1. Sn2Hg2SSeTe2 (R3m, #160): DFT-r2SCAN (remark: doubtful: it includes the strain energy of another functional's geometry) formation energy -0.19 eV/atom
2. ReMoP2 (P6_3/mmc, #194): DFT-PBEsol formation energy -0.48 eV/atom
3. BaLi4Sb2 (R-3m): DFT-r2SCAN formation energy -0.94 eV/atom
4. Zr2TeSe (P-6m2, #187): DFT-r2SCAN formation energy -1.19 eV/atom